First-principles data

## KHSO5·H2O (space group C2/c)
r2SCAN+rVV10 results
electrons per atom (filled shells, O 2p): 4.7
band centre from the valence band top (filled shells, O 2p): -2.86 eV

## Rb2Mg3SiAs4 (space group C222)
r2SCAN+rVV10 results
energy above hull: 0.0 meV/atom
cohesive energy: 3.11 eV/atom
density: 3.58 g/cm³

## CrTaNbO6 (space group P42nm)
r2SCAN+U results
mean Bader charge (Cr): 1.90 e
mean Bader charge (Ta): 2.99 e
mean Bader charge (Nb): 2.63 e
mean Bader charge (O): -1.25 e

## CoRh2Ir2 (space group Immm)
r2SCAN results
volume: 13 Å³ per atom